DFT results

PBEsol predicts that Ru substituting for Zr in ZrGeO4 in C2/c (1 in 4) (remark: doubtful: it relaxed to a cell whose proportions differ from the given one's by over 8%) has a net μ_spin per cell of 1.999 Bohr magnetons and a largest on-site spin moment of 1.434 Bohr magnetons.
r2SCAN+rVV10 gives Pb substituting for In (next to 1 As and 3 P) in In2Ga4PAs5 in P3m1 (25% Pb) (remark: doubtful) a net μ_spin per cell of 0.444 Bohr magnetons and a largest on-site spin moment of 0.112 Bohr magnetons.
r2SCAN+rVV10 gives P_O (site 1 of 2) in monoclinic NaMn₃O₆ in C2/m (substitution level 1/18) a net μ_spin per cell of 25 Bohr magnetons and a largest on-site spin moment of 2.772 Bohr magnetons.
r2SCAN+D3(BJ) predicts that Hf_Zn in B3 ZnO (substitution level 1/16) (remark: doubtful) has a net μ_spin per cell of 0.000 Bohr magnetons.
vdW-DF gives Mo substituting for Mg in MgVO3 in Cmcm (16.7% Mo) a net μ_spin per cell of 8 Bohr magnetons and a largest on-site spin moment of 1.869 Bohr magnetons.
r²SCAN predicts that Mo_Ni in L12 MnNi₃ in Pm3̄m (4.17% Mo doping) (remark: doubtful) has a net μ_spin per cell of 42 Bohr magnetons and a largest on-site spin moment of 3.625 Bohr magnetons.
PBEsol predicts that Cu substituting for Sn in Sn2TiO4 in P42/mbc (1 in 8) (remark: doubtful) has a net μ_spin per cell of 0.278 Bohr magnetons and a largest on-site spin moment of 0.163 Bohr magnetons.
rev-vdW-DF2 predicts that N_S in hexagonal MoSTe in P6₃mc (substitution level 1/8) (remark: doubtful: the moment doesn't fit the electron count, so bands are partly filled on this k-mesh) has a net μ_spin per cell of 0.559 Bohr magnetons and a largest on-site spin moment of 0.101 Bohr magnetons.
PBEsol predicts that H_O (site 1 of 4) in orthorhombic Mg₂SiO₄ in Cmc2₁ (substitution level 1/24) has a net μ_spin per cell of 1 Bohr magnetons and a largest on-site spin moment of 0.084 Bohr magnetons.
r2SCAN+D3(BJ) predicts that V_La⁰ in rhombohedral LaOH in R3̄m (24-site supercell) has a net μ_spin per cell of 1 Bohr magnetons and a largest on-site spin moment of 0.062 Bohr magnetons.
PBEsol gives Co substituting for Al in chalcopyrite AgAlSe2 in I-42d (25% Co) (remark: doubtful) a net μ_spin per cell of 2.008 Bohr magnetons.
PBEsol predicts that Mn_Ag (site 2 of 4) in monoclinic Ag₄HgGe₂S₇ in Cc (substitution level 1/8) (remark: doubtful: the moment doesn't fit the electron count, so bands are partly filled on this k-mesh) has a net μ_spin per cell of 4.111 Bohr magnetons and a largest on-site spin moment of 3.789 Bohr magnetons.
r²SCAN gives a neutral F vacancy (site 2 of 5) in BaAgF5 in P-1 (28-atom cell) a net μ_spin per cell of 1 Bohr magnetons and a largest on-site spin moment of 0.513 Bohr magnetons.
PBEsol gives a neutral Ge vacancy (site 7 of 10) in Ge5Si2 in Cm (42-atom cell) (remark: doubtful) a net μ_spin per cell of 0.244 Bohr magnetons and a largest on-site spin moment of 0.049 Bohr magnetons.
PBEsol gives P_O (site 2 of 4) in monoclinic CaAl₂O₄ in P2₁/m (12.5% P doping) (remark: doubtful) a net μ_spin per cell of 0.121 Bohr magnetons and a largest on-site spin moment of 0.054 Bohr magnetons.
HSE06 predicts that Sb_Ru in tetragonal BaSrRu₂O₆ in I4̄2m (substitution level 1/6) has a net μ_spin per cell of 9 Bohr magnetons and a largest on-site spin moment of 1.329 Bohr magnetons.